DFT results

double perovskite barium nickel tungstate
functional: r2SCAN
ΔHf: -2.6 eV per atom

SrFe2Se4O12 (space group P2/m)
functional: r2SCAN+U
ΔHf: -1.4 eV per atom